CaVO2(PO4) in P21/c by DFT (r2SCAN) => mean Bader effective charge Q<sub>B</sub> of Ca 1.69 e, mean Bader effective charge Q<sub>B</sub> of V 2.33 e, mean Bader effective charge Q<sub>B</sub> of P 3.87 e, mean Bader effective charge Q<sub>B</sub> of O -1.32 e
In<sub>3</sub>La<sub>10</sub>Te<sub>3</sub> in P-62m, #189 by DFT (r2SCAN) => mean Bader effective charge Q<sub>B</sub> of La 1.00 e, mean Bader effective charge Q<sub>B</sub> of In -1.82 e, mean Bader effective charge Q<sub>B</sub> of Te -1.53 e
Cl<sub>3</sub>La<sub>3</sub>O<sub>6</sub>Re in P6<sub>3</sub>/m, #176 by DFT (r2SCAN) => mean Bader effective charge Q<sub>B</sub> of La 2.20 e, mean Bader effective charge Q<sub>B</sub> of Re 2.75 e, mean Bader effective charge Q<sub>B</sub> of O -1.19 e, mean Bader effective charge Q<sub>B</sub> of Cl -0.74 e
FHOSr in Pmn2<sub>1</sub>, #31 by DFT (r2SCAN) => mean Bader effective charge Q<sub>B</sub> of Sr 1.68 e, mean Bader effective charge Q<sub>B</sub> of O -1.39 e, mean Bader effective charge Q<sub>B</sub> of H 0.57 e, mean Bader effective charge Q<sub>B</sub> of F -0.86 e
Al<sub>4</sub>IrSr in Cmcm, #63 by DFT (r2SCAN) => mean Bader effective charge Q<sub>B</sub> of Sr 1.26 e, mean Bader effective charge Q<sub>B</sub> of Ir -4.42 e, mean Bader effective charge Q<sub>B</sub> of Al 0.79 e
AlZn<sub>2</sub> in P-3m1, #164 by DFT (r2SCAN) => mean Bader effective charge Q<sub>B</sub> of Zn -0.21 e, mean Bader effective charge Q<sub>B</sub> of Al 0.42 e
Br<sub>3</sub>SbSrYb<sub>2</sub> in P4/mmm, #123 by r2SCAN+rVV10 => mean Bader effective charge Q<sub>B</sub> of Sr 1.47 e, mean Bader effective charge Q<sub>B</sub> of Yb 1.47 e, mean Bader effective charge Q<sub>B</sub> of Sb -1.90 e, mean Bader effective charge Q<sub>B</sub> of Br -0.83 e
K<sub>2</sub>O<sub>9</sub>Si<sub>3</sub>Sn in R3, #146 by DFT (r2SCAN) => mean Bader effective charge Q<sub>B</sub> of K 0.89 e, mean Bader effective charge Q<sub>B</sub> of Sn 2.68 e, mean Bader effective charge Q<sub>B</sub> of Si 3.32 e, mean Bader effective charge Q<sub>B</sub> of O -1.60 e
Bi<sub>3</sub>SbSr<sub>6</sub> in P2<sub>1</sub>/c, #14 by r2SCAN+rVV10 => mean Bader effective charge Q<sub>B</sub> of Sr 1.38 e, mean Bader effective charge Q<sub>B</sub> of Bi -2.07 e, mean Bader effective charge Q<sub>B</sub> of Sb -2.10 e
Zn5Ga12Al2 in C2/m by DFT (r2SCAN) => mean Bader effective charge Q<sub>B</sub> of Zn -0.10 e, mean Bader effective charge Q<sub>B</sub> of Ga -0.12 e, mean Bader effective charge Q<sub>B</sub> of Al 0.96 e
K2PuCl5 in Pnma by r2SCAN+U => mean Bader effective charge Q<sub>B</sub> of K 0.87 e, mean Bader effective charge Q<sub>B</sub> of Pu 2.08 e, mean Bader effective charge Q<sub>B</sub> of Cl -0.76 e
Au<sub>3</sub>Br<sub>2</sub>IRb<sub>6</sub> in C2/m, #12 by r2SCAN+rVV10 => mean Bader effective charge Q<sub>B</sub> of Rb 0.81 e, mean Bader effective charge Q<sub>B</sub> of Au -0.79 e, mean Bader effective charge Q<sub>B</sub> of I -0.80 e, mean Bader effective charge Q<sub>B</sub> of Br -0.84 e
Pt<sub>2</sub>Se<sub>3</sub>Sn in P-3m1, #164 by DFT (r2SCAN) => mean Bader effective charge Q<sub>B</sub> of Pt -0.14 e, mean Bader effective charge Q<sub>B</sub> of Sn 0.88 e, mean Bader effective charge Q<sub>B</sub> of Se -0.20 e
Li2Ca7TlN2 in Cmmm by DFT (r2SCAN) => mean Bader effective charge Q<sub>B</sub> of Li 0.82 e, mean Bader effective charge Q<sub>B</sub> of Ca 1.25 e, mean Bader effective charge Q<sub>B</sub> of Tl -2.55 e, mean Bader effective charge Q<sub>B</sub> of N -2.15 e
Sr2Ru5B4 in Fmmm by DFT (r2SCAN) => mean Bader effective charge Q<sub>B</sub> of Sr 1.35 e, mean Bader effective charge Q<sub>B</sub> of Ru -0.28 e, mean Bader effective charge Q<sub>B</sub> of B -0.33 e
beta-KCeF4 by r2SCAN+U => mean Bader effective charge Q<sub>B</sub> of K 0.89 e, mean Bader effective charge Q<sub>B</sub> of Ce 2.36 e, mean Bader effective charge Q<sub>B</sub> of F -0.81 e
Ca<sub>3</sub>GaZn in Cmcm, #63 by DFT (r2SCAN) => mean Bader effective charge Q<sub>B</sub> of Ca 1.21 e, mean Bader effective charge Q<sub>B</sub> of Zn -1.64 e, mean Bader effective charge Q<sub>B</sub> of Ga -2.00 e
AlLaMgPt in Cmc2<sub>1</sub>, #36 by DFT (r2SCAN) => mean Bader effective charge Q<sub>B</sub> of La 1.32 e, mean Bader effective charge Q<sub>B</sub> of Mg 1.42 e, mean Bader effective charge Q<sub>B</sub> of Pt -3.21 e, mean Bader effective charge Q<sub>B</sub> of Al 0.47 e
Cl<sub>8</sub>FeNa<sub>5</sub> in Cmmm, #65 by r2SCAN+U+rVV10 => mean Bader effective charge Q<sub>B</sub> of Na 0.88 e, mean Bader effective charge Q<sub>B</sub> of Fe 1.70 e, mean Bader effective charge Q<sub>B</sub> of Cl -0.76 e
Br<sub>6</sub>NiRa<sub>2</sub> in P2<sub>1</sub>/c, #14 by r2SCAN+U+rVV10 => mean Bader effective charge Q<sub>B</sub> of Ra 1.62 e, mean Bader effective charge Q<sub>B</sub> of Ni 1.00 e, mean Bader effective charge Q<sub>B</sub> of Br -0.71 e
WMoS4 in Cmm2 by r2SCAN+rVV10 => mean Bader effective charge Q<sub>B</sub> of W 1.48 e, mean Bader effective charge Q<sub>B</sub> of Mo 1.29 e, mean Bader effective charge Q<sub>B</sub> of S -0.69 e
Ag<sub>2</sub>Au<sub>4</sub>Ga<sub>3</sub> in Cmce, #64 by DFT (r2SCAN) => mean Bader effective charge Q<sub>B</sub> of Ag 0.21 e, mean Bader effective charge Q<sub>B</sub> of Au -0.59 e, mean Bader effective charge Q<sub>B</sub> of Ga 0.65 e
Ag<sub>2</sub>AuCa<sub>4</sub>In in R-3m, #166 by DFT (r2SCAN) => mean Bader effective charge Q<sub>B</sub> of Ca 1.35 e, mean Bader effective charge Q<sub>B</sub> of Ag -1.18 e, mean Bader effective charge Q<sub>B</sub> of Au -1.62 e, mean Bader effective charge Q<sub>B</sub> of In -1.40 e
Ce<sub>2</sub>Ga<sub>10</sub>Pd in I4/mmm, #139 by DFT (r2SCAN) => mean Bader effective charge Q<sub>B</sub> of Ce 1.44 e, mean Bader effective charge Q<sub>B</sub> of Pd -0.94 e, mean Bader effective charge Q<sub>B</sub> of Ga -0.19 e